Simulation summary

r2SCAN+rVV10 run on CuInP2Se6 monolayer isostructural with monolayer CuInP2S6, at +4% biaxial strain, in a form with the mobile ion in the middle plane, moved towards the other metal, on the polar form's lattice (remark: not checked against measurements) finished: total energy minus that of the polar form = 120.59 meV per 10-atom cell